Zr_Ti in antiferrodistortive SrTiO3 (charge 0, atom: O with 1 Ti at 1.93 Å, 1 Zr at 2.04 Å and 4 Sr at 2.64 to 2.97 Å, 2.0 Å from the defect) was studied in PBEsol ΔSCF on r2SCAN geometries (remark: such values missed their lab check), where its core-level O 1s binding-energy shift (relative to the same site in the perfect crystal) equals 0.11 eV and its core-level O 1s binding-energy shift (relative to the mean over O's sites in the perfect crystal) equals 0.12 eV.
Within LAK ΔSCF on r2SCAN geometries, an O atom (of a hydroxyl; neighbours Ga at 1.89 Å (which has 4 O), Zn at 2.14 Å (4 O), Zn at 2.43 Å (4 O); H at 0.980 Å; 0.98 Å from the defect) at interstitial H (charge -1; as a hydroxyl; nearest metals Ga at 2.3 Å, Ga at 2.4 Å, Ga at 2.7 Å, Zn at 2.7 Å and Zn at 2.7 Å) in amorphous InGaZnO4 (remark: a learned potential made the glass; the structure isn't a minimum in HSE06; it may ionize in a larger cell; metals trap two of the electrons, and in HSE06 such forms are almost never as stable as charge +1; includes a lasting rearrangement of the glass; without the cell's charged background, about 0.2 eV higher per unit of positive charge) is found to have a core-level O 1s binding-energy shift (relative to its element's mean in the defect-free film) of 1.62 eV.
Within HSE06 ΔSCF on r2SCAN+rVV10 geometries, an O atom (bonded to Ru; one of 2 alike) of intact adsorbed RuO4 on Si(111), with one H on each top Si atom (coverage 0.87 per nm²) (remark: not checked against measurements; at best metastable, as a reacted form is lower; a bond of the surface opens; less sure, as electrons probably drifted into a level that the hole pulls down) is found to have a core-level O 1s binding-energy shift (relative to O bonded to Ru in gaseous RuO4) of -4.37 eV.
An O atom (bonded to 2 Si at 1.60 to 1.68 Å with an angle of 146°; 3.0 Å from the defect's centre; 1.0 Å into the amorphous SiO2 from the Si/SiO2 interface at the channel's upper face) at a Si dangling bond (backed by three Si) (charge -1; 0.4 Å into the Si from the Si/SiO2 interface at the channel's upper face) in a stack of HfO2/SiO2 on Si(001) (model 2) was studied in PBEsol ΔSCF on HSE06 geometries (remark: atoms' shifts narrowly missed their lab check; one small model of the interface), where its core-level O 1s binding-energy shift (relative to the same atom without the defect) equals -0.44 eV, its initial-state part of the O 1s shift (relative to the same atom without the defect) equals -0.46 eV and its final-state (screening) part of the O 1s shift (relative to the same atom without the defect) equals 0.02 eV.
Within HSE06 ΔSCF on r2SCAN geometries, an O atom (neighbours Ga at 1.80 Å (which has 4 O), Zn at 1.96 Å (4 O), Zn at 1.96 Å (4 O)) in amorphous InGaZnO_x (In/Ga/Zn molar ratio 1/1/2) (defect-free, melt-quenched sample 2) (remark: not checked against measurements; a learned potential made the glass) is found to have a core-level O 1s binding-energy shift (relative to its element's mean in the defect-free film) of -0.05 eV.
An O atom (bonded to 1 Al at 1.82 Å, 1 Ga at 1.90 Å and 1 In at 2.27 Å; bonded to the added Al; 6.5 Å into the amorphous InGaZnO4 from the interface) at Al on Ga's site with added H (charge +1; 6.1 Å into the amorphous InGaZnO4 from the interface) in a stack of amorphous HfO2/amorphous InGaZnO4 heterostructure was studied in r2SCAN ΔSCF on HSE06 geometries (remark: atoms' shifts narrowly missed their lab check; one small model of the interface), where its core-level O 1s binding-energy shift (relative to the mean line inside the amorphous InGaZnO4 without the defect) equals 1.23 eV.
Within PBEsol ΔSCF on r2SCAN+rVV10 geometries, an O atom (bonded to C, and to Al of the surface) of intact adsorbed CF3COOH on pristine NiAl (110) facet (1.08 nm⁻² coverage) (remark: not checked against measurements) is found to have a core-level O 1s binding-energy shift (relative to O bonded to C in gaseous CF3COOH, after adding the adsorbate-free surface's work function) of -3.72 eV.
The (Sn_Hf–O_i) defect complex in m-HfO2 (charge 0, on the O site with 3 Hf at 2.04 to 2.14 Å, atom: O with 1 O at 1.49 Å and 3 Hf at 2.17 to 2.88 Å, part of the defect) was studied in r2SCAN ΔSCF (remark: such values missed their lab check), where its core-level O 1s binding-energy shift (relative to the mean over O's sites in the perfect crystal) equals 1.88 eV, its initial-state part of the O 1s shift (relative to the mean over O's sites in the perfect crystal) equals 1.88 eV and its final-state (screening) part of the O 1s shift (relative to the mean over O's sites in the perfect crystal) equals 0.00 eV.
An O atom (neighbours Zn at 1.95 Å (which has 5 O), Zn at 1.96 Å (4 O), Zn at 1.97 Å (5 O), Zn at 1.97 Å (4 O)) in a-InZnO (In:Zn = 1:3) (defect-free, melt-quenched sample 2) was studied in LAK ΔSCF on r2SCAN geometries (remark: not checked against measurements; a learned potential made the glass), where its core-level O 1s binding-energy shift (relative to its element's mean in the defect-free film) equals 0.11 eV.
Within LAK ΔSCF on r2SCAN geometries, an O atom (neighbours Ga at 1.85 Å (which has 4 O), Zn at 1.93 Å (4 O), Zn at 1.96 Å (4 O); 2.81 Å from the defect) at interstitial H (charge -1; as H on metal; nearest metals Ga at 1.6 Å, Ga at 2.3 Å, Zn at 2.6 Å, Zn at 3.1 Å and Zn at 3.3 Å) in amorphous InGaZnO_x (In/Ga/Zn molar ratio 1/3/6) (remark: not checked against measurements; a learned potential made the glass; usually not the lowest form at this charge; without the cell's charged background, about 0.2 eV higher per unit of positive charge) is found to have a core-level O 1s binding-energy shift (relative to its element's mean in the defect-free film) of -0.14 eV.
Within r2SCAN ΔSCF on r2SCAN+rVV10 geometries, an O atom (in C8H10O2Ru; bonded to C, and to Ru of the surface; one of 2 alike) of reacted tricarbonyl(2,3-dimethylbutadiene)ruthenium (split into C8H10O2Ru (on Al and Ru) and CO (on Ru)) on pristine RuAl (110) facet (1.00 nm⁻² coverage) (remark: not checked against measurements; other products may be lower) is found to have a core-level O 1s binding-energy shift (relative to O bonded to C in gaseous Ru(dmbd)(CO)3, after adding the adsorbate-free surface's work function) of -3.72 eV, an initial-state part of the O 1s shift (relative to O bonded to C in gaseous Ru(dmbd)(CO)3, after adding the adsorbate-free surface's work function) of -0.67 eV and a final-state (screening) part of the O 1s shift (relative to O bonded to C in gaseous Ru(dmbd)(CO)3, after adding the adsorbate-free surface's work function) of -3.05 eV.
Within PBEsol ΔSCF on r2SCAN+rVV10 geometries, an O atom (bonded to C, and to 2 Mo of the surface) of intact adsorbed acetylacetone (enol) on p(2×1)-O/Mo(110) (0.5 ML, threefold hollow) (0.89 nm⁻² coverage) (remark: not checked against measurements; at best metastable, as a reacted form is lower) is found to have a core-level O 1s binding-energy shift (relative to O bonded to C in gaseous Hacac, after adding the adsorbate-free surface's work function) of 0.00 eV.